Computed values

compound	space group	case	theory	remark	result
zinc-blende GaSb	F-43m	Au on Ga's site	DFT-HSE06	-	shortest Au–Sb separation, defect charge 0 2.62 Å; displacement of Au from the lattice site in charge state 0 0.02 Å; shortest Au–Sb separation, defect charge -1 2.62 Å; displacement of Au from the lattice site in charge state -1 0.02 Å; shortest Au–Sb separation, defect charge -2 2.62 Å; displacement of Au from the lattice site in charge state -2 0.01 Å
Si(100)-(2×1), with one H on each dimer atom	-	etch step (*Si)2(*SiH)SiH + H(g) → (*Si)(*SiH)SiH2 + *Si• (H• breaking the Si-Si back bond; biaxially strained by -2%), 1.14 nm² cell	r2SCAN+rVV10	-	ΔZPE of reaction, from isolated reactants to product 0.19 eV
dissociation of adsorbed HCOOH into adsorbed COOH and H on N(CH3)2-precovered Mo(321) (3.6 N(CH3)2 per nm²)	-	1.11 nm² cell	harmonic transition-state theory on rev-vdW-DF2	this method missed its lab check on clean surfaces' barriers; any barrier to entering the layer is left out	log10 γ (reaction probability per gas-phase collision with the surface, no blocking by the layer, 300 °C) 0.0
GaN	-	Mg-Li pair (Mg_Ga–Li_Ga), net spin 1 μB at charge 0 and 2 μB at charge -1, in a metastable form at charge 0	HSE06 + one-dimensional multiphonon theory	may be a broken-symmetry spin state; the carrier changes its orbital on the way; from an extrapolated curve; near or past the s-wave limit, so it only shows fast capture; such values missed their lab check badly, and real capture can be far faster	direct multiphonon hole capture cross-section at room temperature, charge state -1 5.5e-13 cm²; direct multiphonon hole capture cross-section at 150 K, charge state -1 1.2e-12 cm²; direct multiphonon hole capture cross-section at 450 K, charge state -1 3.4e-13 cm²; direct multiphonon hole capture coefficient at room temperature for the defect in charge state -1 5.5e-06 cm³/s; thermal activation energy of σp near 300 K, hole capture by the defect in charge state -1 -0.03 eV
AuAl2	Fm-3m	Ga migration by the vacancy mechanism, on Al's site, paired with a vacancy of Al	optB86b-vdW on r2SCAN geometries	the same calculation in r2SCAN missed its lab check	extrinsic diffusion activation energy (fixed vacancy concentration) 0.83 eV
Ge(001)-(2×1):H surface, apart from the reacting sites	-	reaction Si2Cl6(g) → Si2Cl5* + Cl* (dissociative adsorption) at the two atoms of one dimer (bare Ge and bare Ge), 2.56 nm² cell	rev-vdW-DF2//r2SCAN+rVV10	not checked against measurements	adsorption energy prior to reaction, negative for binding -0.48 eV; energy change on going from the separated reactants to the product -1.59 eV
the reaction Al(CH3)2Cl* → Al(CH3)Cl* + CH3* on Al-terminated Al3Ta(110) precovered with 5.7 I per nm²	-	1.4 nm² cell	optB88-vdW//rev-vdW-DF2	the same calculation in rev-vdW-DF2 missed its lab check on clean surfaces' barriers; the surface itself rearranges; the saddle is mainly another motion than the bond's breaking; the clean surface's value is doubtful; it binds differently on the clean surface	change in apparent activation energy relative to the clean surface, both measured from the gas phase 0.21 eV
bare amorphous InGaZnO4	-	surface Zn atom (bonded to 3 O, and to N of the adsorbate; 1.0 Å below the adsorbate-free surface's top heavy atom) beside the adsorbed product of the step Hf(NMe2)3* → Hf(NMe2)2* + NMe2* (earlier: Hf(NMe2)4 dissociates at its bond to NMe2), coverage 0.86 per nm²	r2SCAN on r2SCAN+rVV10 geometries	one small patch, and a learned potential made the glass; the product may have lower forms	net Bader charge of the zinc atom in the ground state 1.25 e; atoms-in-molecules (AIM) charge on Zn with the core vacancy present and its charge counted 1.81 e